Ga-Zn-O in the amorphous phase (Ga:Zn at. ratio 2:1), O atom (bonded to 2 Ga and 1 Zn at 1.81 to 1.95 Å) (the higher in coupling of 2 such), melt-quench model no. 7, without defects | r²SCAN (remark: such values missed their lab check; a learned potential made the glass) | ¹⁷O C_Q: 5.52 MHz | asymmetry parameter of the nuclear quadrupole interaction: 0.52
bare Mo(110), gain peak (mostly the C-H stretch of CH3 bonded to C; the higher in wavenumber of 2 such) in the infrared difference spectrum (after less before, reacting groups only, field normal to the surface, 20 cm-1 line width) of the step SiH3(NiPr2) → SiH3* + NiPr2*, 1.1 nm² cell | r2SCAN+rVV10 (remark: not checked against measurements; the product may have lower forms) | IR intensity gained per cell (single-line equivalent at equal height): 18 km/mol
Ru_Co substitutional defect at the Σ5 (310)[001] symmetric tilt GB in CoSi$_2$ (fluorite), solute on the Co site 0.2 Å away from the interface plane, boundary area of 0.89 nm² per solute atom | r²SCAN (remark: not checked against measurements) | segregation energy relative to a substitutional site in bulk CoSi$_2$ (negative = favorable segregation): -1.03 eV
Ni interstitial in a-Si$_4$O$_5$N$_2$, defect charge +1, ensemble average over cells | HSE06 on r2SCAN geometries (remark: not checked against measurements; a learned potential made the glass) | effective migration barrier over 10 Å, measured from the lowest site: 1.74 eV
wurtzite AlN, B–B complex (B$_{\mathrm{Al}}$–B$_{\mathrm{Al}}$), charge -1, spin 1/2, about C1 symmetry, nucleus: Al with 4 N at 1.88 to 2.01 Å, 3.18 Å from the atom with the most spin | HSE (remark: this charge is never the stable one; the isotropic part lacks core polarization) | isotropic ²⁷Al HFCC: 82.7 MHz | ²⁷Al anisotropic hyperfine constant b (A∥ = a + 2b): 3.10 MHz
α-cristobalite SiO$_2$(101) with a single-silanol density of 4.9 nm⁻², band of the Hf-O stretch of OH bonded to Hf (mixed with the motion of the slab's own bonds; one mode per cell) at the reacting site after the step O-HfBr3* + H2O → O-HfBr2(OH)* + HBr (earlier: HfBr4 binds at O-H and loses Br as HBr), cell area 1.6 nm² | rev-vdW-DF2 (remark: such values missed their lab check in r2SCAN+rVV10; the product may have lower forms; less sure, as it couples to atoms that were held) | wave number (harmonic): 720 cm⁻¹
Ge vacancy near the SiO$_2$/Ge(001) interface, 0.8 Å into the Ge from interface 1, at a site bonded to 2 Ge + 2 O | HISS (remark: one site in one model; includes a wider rearrangement of the stack; the carrier is trapped on other atoms nearby; not converged with the cell's size; the same calculation in HSE06 missed its lab check) | 0/-1 trap level above the germanium valence band edge: 0.40 eV
wurtzite GaN [P6$_3$mc, No. 186], Nb replacing Ga, charge +1, spin 1/2, about C1 symmetry, nucleus: Ga with 4 N at 1.92 to 1.97 Å, 3.24 Å from the atom with the most spin | PBEsol on HSE06 geometries (remark: the isotropic part lacks core polarization) | isotropic hyperfine parameter a(⁶⁹Ga): 120 MHz | axial hyperfine coupling constant b of ⁶⁹Ga (with A∥ = a + 2b): 4.10 MHz